Simulation summary

threefold vacancy beside Sr in HfO2 at Δμ(O) = −1 eV | VASP (PBEsol, Makov-Payne) | energy depth of the first captured electron: 0.977 eV | first-electron optical trap depth: 1.95 eV | E_bind: 1.79 eV